Computed values

Calculations on PbH4Se (space group Cmcm) with r2SCAN+rVV10 yield a mean Bader basin volume (Pb) of 30.1 Å³, a mean Bader basin volume (H) of 9.0 Å³ and a mean Bader basin volume (Se) of 34.9 Å³. Calculations on Ga2TiF6 (space group C2/m) with r2SCAN+U+rVV10 yield a mean Bader basin volume (Ga) of 22.4 Å³, a mean Bader basin volume (Ti) of 6.5 Å³ and a mean Bader basin volume (F) of 14.1 Å³. Calculations on trigonal Cs3In2F9 (space group P-3m1) with r2SCAN meta-GGA yield a mean Bader charge (Cs) of 0.93 e, a mean Bader charge (In) of 2.16 e and a mean Bader charge (F) of -0.79 e. Calculations on Na2Sr2US6 (space group C2/m) with r2SCAN+rVV10 shifted to the HSE06 gap yield a theoretical onset above band gap of 0.41 eV, an onset of direct absorption at 10 per μm of 2.84 eV, a direct absorption at 589 nm of 0.00 per μm and an efficiency of an ideal solar cell 0.5 μm thick by direct absorption of 8.8 %.